First-principles data

According to hybrid DFT (HSE06), rhombohedral Ba2SrIn3Sn3H3 (R3) has a ΔE_mix vs. P3m1 BaInSnH and P3m1 SrInSnH of 0.087 meV/atom.
At the DFT (LDA) level, a neutral Sb-on-Ga antisite defect (SbGa) (site 6 of 7) in rhombohedral ordered Ga0.875Al0.125As0.125Sb0.875 (R3m) (48 atoms/cell) shows a computed electronic gap between occupied and empty levels of 0.000 eV.
According to DFT (r2SCAN), the (001) surface of AuCu3In (Imma) (12.7 Å film) has an electronic DOS in a window of about ±0.2 eV centered on the Fermi energy of 0.276 states/eV per atom.
According to hybrid DFT (HSE06), a Pt dopant on a Sn site (PtSn) in 4H-SnS2 (on 1 of 8 sublattice sites) (remark: doubtful: it includes the strain energy of another functional's geometry) has a substitution energy E_sub of -0.22 eV.